First-principles data

crystal	symmetry	case	method	conduction band minimum below the vacuum level [eV]
(11-20) rhombohedral PbSnSTe surface	#160	thickness t = 8.6 Å	r²SCAN+rVV10	3.63
(110) tetragonal SnPbS2 surface	#123	thickness t = 5.8 Å	DFT (PBE)	2.84